Simulation summary

Zr<sub>3</sub>C<sub>2</sub>Cl<sub>2</sub> (P6<sub>3</sub>mc, hexagonal) | r2SCAN meta-GGA | ρ<sub>calc</sub>: 5.07 g/cm^3 | decomposition energy (negative if stable): -14 meV atom⁻¹ | energy of cohesion: 6.51 eV per atom | Fermi-level density of states: 0.19 per eV per atom